DFT results

Compound & Space group & Case & Method & Result \\
\hline
tetragonal Sc4AsTe3 & I4/mmm & - & PBEsol & compression modulus 73 GPa \\
tetragonal Sc4AsS3 & I4/mmm & (100) surface plane, 13.1 Å thick film & PBEsol & surface energy per unit area 0.7 J m⁻² \\
hexagonal titanium tantalum germanide Ti3Ta2Ge3 & P6_3/mcm & neutral antisite Ti on the Ge sublattice, 32-atom supercell, elemental reference states & r2SCAN & formation energy E_f 2.3 eV \\
IrInO4 & P2/c & - & r2SCAN & density of states within about 0.4 eV of the Fermi energy 0.692 states/eV per atom \\